Ta2WVTe8 in P3m1 by HSE06 (remark: doubtful: the k-mesh, or the interpolation on it, may be too coarse) → net magnetization 0.17 Bohr magnetons per atom
PdCu₃Co₄ in P6̄m2 by OFR2 → net magnetization 0.90 Bohr magnetons per atom
ordered ZrVS₀.₅Se₃.₅ in P3m1 by rev-vdW-DF2 → net magnetization 0.14 Bohr magnetons per atom
Sn₂MoHfSe₈ in C2/m, (010)-plane biaxial strain: -2.25%, cell clamped out of plane by rev-vdW-DF2 → net magnetization 0.00 Bohr magnetons per atom
HfMoTiO₉ in P4mm, same cell size and shape as TiMoIrO₉ by r²SCAN+rVV10 → net magnetization 0.33 Bohr magnetons per atom
CoCdF₅ in Immm, +2.4% shear, axes [010] and [001] by PBEsol (remark: doubtful: two programs disagree under PBEsol) → net magnetization 0.57 Bohr magnetons per atom
AlIrCo in F4̄3m, ↑↑↓ spin order by LDA → net magnetization 0.25 Bohr magnetons per atom
Co₇W in Fm3̄m, +1% (001) biaxial strain by PBEsol → net magnetization 0.96 Bohr magnetons per atom
C₈H₅NiS₅ in P2₁, at 6 GPa by PBEsol+SOC → net magnetization 0.04 Bohr magnetons per atom
GaCo₅C₂ in Immm by r2SCAN (remark: doubtful: it relaxed to a cell whose proportions differ from the given one's by over 8%) → net magnetization 0.00 Bohr magnetons per atom
Ruddlesden–Popper Cr₃Sr₄O₁₀, +0.8% (001) biaxial strain by r2SCAN (remark: not the ground state) → net magnetization 0.35 Bohr magnetons per atom
Ni₄VZr₂Si₄ in Imm2 by HSE06 → net magnetization 0.10 Bohr magnetons per atom
AlRuCo in I4mm by revTPSS → net magnetization 0.72 Bohr magnetons per atom
CsCl-type RhMn by HSE06 → net magnetization 2.38 Bohr magnetons per atom
ordered Ta₀.₅Nb₀.₅Fe₂ in P3̄m1 by r2SCAN → net magnetization 1.45 Bohr magnetons per atom
FePbC₂O₆ in R3̄m by LAK → net magnetization 0.40 Bohr magnetons per atom
MnVSe3 in P21/m, +1.5% biaxial strain in the (001) plane by HSE12s → net magnetization 0.00 Bohr magnetons per atom
AuNi₆Ir in P4/mmm by SOGGA → net magnetization 0.38 Bohr magnetons per atom
Co3Pd5 in P4/mmm, +3% biaxial strain in the (001) plane by LDA → net magnetization 0.92 Bohr magnetons per atom
Ga₂Pu in P6/mmm, +0.75% (112̄0) biaxial strain by mTASK → net magnetization 2.03 Bohr magnetons per atom
C₈H₂₀AsLiO₄ in C2/c by PBEsol+D3(BJ) → net magnetization 0.06 Bohr magnetons per atom
PtCo₄Ti in F4̄3m by rev-vdW-DF2 → net magnetization 0.90 Bohr magnetons per atom
VW₂O₆ in P4₂/mnm by PBEsol → net magnetization 0.18 Bohr magnetons per atom
FeMn₂Ba₃O₉ in P3m1, +1.5% (0001) biaxial strain by r2SCAN → net magnetization 0.27 Bohr magnetons per atom
Al₅IrCo₄ in P4/mmm by PBEsol+SOC (remark: doubtful) → net magnetization 0.01 Bohr magnetons per atom
Pt4NiAl2Co3 in Amm2 by PBEsol → net magnetization 0.55 Bohr magnetons per atom
GaFeU in P6̄2m by PBEsol+SOC → net magnetization 0.12 Bohr magnetons per atom
CuPd₄Mn in P1̄ by HSE12s → net magnetization 0.00 Bohr magnetons per atom
americium(III) oxybromide (AmOBr), 2D sheet, isotropic in-plane strain of +2.25% by PBEsol+U → net magnetization 2.00 Bohr magnetons per atom
Cd₂NiC₁₀N₄O₈H₁₄Cl₄ in P1̄ by PBEsol → net magnetization 0.05 Bohr magnetons per atom
SnNi₄U in F4̄3m by PBEsol (remark: doubtful) → net magnetization 0.15 Bohr magnetons per atom
Ni₇PtCuMn₃ in Pmmm by HSE06 → net magnetization 1.45 Bohr magnetons per atom